DFT results

compound	symmetry	functional	theoretical E_g^dir [eV]
ZrHfO₄ (zirconium hafnium oxide)	P4/mmm	GW (G0W0@LDA)	5.055